Simulation summary

## Co$_4$Ni$_3$Cu (space group No. 10), on the lattice of Co4Ni3Ag
GGA-PBEsol results
calculated band gap E$_g$: 0.00 eV